Calculated properties

Calculations on Ba$_2$SrB$_2$S$_6$ in C2/m with r2SCAN+rVV10 yield a rms displacement along one axis at 298 K (Ba) of 0.124 Å, a rms displacement along one axis at 298 K (Sr) of 0.120 Å, a rms displacement along one axis at 298 K (B) of 0.106 Å and a rms displacement along one axis at 298 K (S) of 0.130 Å.

Calculations on spinel trihafnium tetranitride (T/K = 600) with r2SCAN yield a lattice thermal conductivity of 5.9 W/(m K), an isotopically pure lattice thermal conductivity of 5.9 W/(m K), a lattice thermal conductivity in 100 nm grains of 3.9 W/(m K), a lattice thermal diffusivity of 2.0 mm²/s, an isochoric heat capacity of 2.90 MJ/(m³ K) and a heat capacity weighted anharmonic linewidth percent of frequency of 4.3.